DFT results

- a-InGaZnO₄ obtained at a quenching rate of 3 K ps⁻¹, O atom (bonded to 2 In, 1 Ga and 1 Zn; 3.62 Å from the defect) at an O vacancy (charge +2; the missing O was bonded to 2 In, 1 Ga and 1 Zn; nearest metals Zn at 2.3 Å, Ga at 2.3 Å, In at 2.4 Å, In at 2.4 Å and Zn at 3.7 Å): DFT (r2SCAN) (remark: not checked against measurements; a learned potential made the glass; without the cell's charged background, about 0.2 eV higher per unit of positive charge; with the core hole its sign may differ) ΔE_B(O 1s, initial state) with respect to the pristine-film O average 0.38 eV, O 1s binding energy shift without final-state effects, relative to the same atom in the absence of the defect 0.23 eV
- otherwise H-covered Si(001)-2×1, band of the antisymmetric deformation of GeH3 bonded to Si (mixed with the antisymmetric deformation of GeH3 bonded to Sn; 2 modes per cell) at the reacting site after the step Ge2H6(g) → GeH3* + GeH3* (at the two atoms of one dimer (bare Si and bare Sn)), 2.4 nm² cell: rev-vdW-DF2 (remark: the product may have lower forms) intensity-weighted band center in the harmonic approximation 847 1/cm